DFT results

BiMoSbO6 (C2) (wavelength: 248) was studied in DFT-HSE06, where its 248 nm refractive index calculated with the HSE06 hybrid functional equals 2.82 and its birefringence Δn (λ = 248 nm, HSE06 bands) equals 0.196.